{"formula": "clean Si(100)-p(2×2) with buckled dimers", "case": "surface Si atom (bonded to 3 Si, and to C of the adsorbate; 0.3 Å below the adsorbate-free surface's top heavy atom) beside intact adsorbed acetylacetone (enol), adsorption density 0.85 nm⁻²", "xc": "r²SCAN ΔSCF on r²SCAN+rVV10 geometries", "remark": "at best metastable, as a reacted form is lower", "Si 2p3/2 BE (vs. E_vac of the adsorbate-free surface, one-point calibration to experiment) [eV]": 104.25, "silicon 2p3/2 core-electron binding energy shift (ΔCEBE) from the same level in the substrate [eV]": 0.01, "ΔBE_initial(Si 2p3/2) vs. substrate peak [eV]": -0.15, "screening component of the substrate-referenced silicon 2p3/2 binding-energy shift [eV]": 0.16}
{"formula": "amorphous SiO2 bearing 4.1 OH groups per square nanometer", "case": "Si atom (in Cl4Si2; bonded to Cl and Si, and to 2 O of the surface) of the adsorbed product of the step O-H* + O-Si(SiCl3)Cl2* → (O)2Si(SiCl3)Cl* + HCl (earlier: Si2Cl6 binds at O-H and loses Cl as HCl; SiCl3 = trichlorosilyl), adsorption density 0.69 nm⁻²", "xc": "HSE06 ΔSCF on r²SCAN+rVV10 geometries", "remark": "its lab check passed, but had no case like this; one small patch, and a learned potential made the glass; the surface is metastable, as it has a lower form; the product may have lower forms", "Si 2p3/2 BE (vs. E_vac of the adsorbate-free surface, one-point calibration to experiment) [eV]": 108.66, "silicon 2p3/2 core-electron binding energy shift (ΔCEBE) from the same level in the substrate [eV]": -0.26}
{"formula": "bare NiSi (010) substrate (Pnma axes, b < a, c)", "case": "surface Si atom (bonded to H, 4 Ni and Si; 0.1 Å above the adsorbate-free surface's top heavy atom) beside reacted HI (split into I (on Si) and H (on Si)), adsorption density 0.89 nm⁻²", "xc": "PBEsol ΔSCF on r²SCAN+rVV10 geometries", "remark": "its lab check passed, but had no case like this; the thin slab distorts; the surface is metastable, as it has a lower form; other products may be lower", "E_B(Si 2p3/2) (E_F = 0, calibrated to one experimental line) [eV]": 99.33, "silicon 2p3/2 core-electron binding energy shift (ΔCEBE) from the same level in the substrate [eV]": -0.44}
{"formula": "Si-terminated bare CoSi2(111) surface (outermost trilayer Si-Co-Si)", "case": "surface Si atom (bonded to 3 Co and Si, and to I of the adsorbate; level with the adsorbate-free surface's top heavy atom; one of 2 alike) beside reacted SiH2I2 (split into SiH2 (on Co and Si) and 2 × I (on Co and Si)), adsorption density 0.91 nm⁻²", "xc": "RPBE ΔSCF on r²SCAN+rVV10 geometries", "remark": "its lab check passed, but had no case like this; other products may be lower", "E_B(Si 2p3/2) (E_F = 0, calibrated to one experimental line) [eV]": 99.16, "silicon 2p3/2 core-electron binding energy shift (ΔCEBE) from the same level in the substrate [eV]": -0.34}